Computed values

NiRuRh6 (P4/mmm, #123) by DFT-r2SCAN → Ni 3d orbital occupancy per atom 8.7, centroid of the occupied Ni 3d PDOS (E_F = 0) -2.08 eV, Ru 4d orbital occupancy per atom 7.1, centroid of the occupied Ru 4d PDOS (E_F = 0) -3.20 eV, Rh 4d orbital occupancy per atom 8.2, centroid of the occupied Rh 4d PDOS (E_F = 0) -3.14 eV
CaLa3Ru (Pmmm, #47) by DFT-r2SCAN → size of the Ru NMR quadrupolar coupling C_Q 7.36 MHz, highest Ru NQR frequency 2.02 MHz